Calculated properties

DFT-PBE run on zirconium tin telluride (ZrSnTe) (P4/nmm, tetragonal), neutral point defect Sn_Zr, 24-site supercell finished: density of states within about 0.4 eV of the Fermi level = 0.274 states/eV per atom